First-principles data

At the PBEsol ΔSCF on r2SCAN+rVV10 geometries level, a surface Ga atom (bonded to 4 O, and to Cl of the adsorbate; 1.9 Å below the adsorbate-free surface's top heavy atom) beside intact adsorbed BCl3 on bare amorphous InGaZnO4 (coverage 0.86 per nm²) (remark: its lab check passed, but had no case like this; one small patch, and a learned potential made the glass; partly dissociated, with a bond stretched by over 18%; its calibration, in a metal, may not carry over; at best metastable, as a reacted form is lower) shows a core-level Ga 2p3/2 binding energy (from the vacuum level of the adsorbate-free surface, calibrated to one measured line) of 1123.33 eV.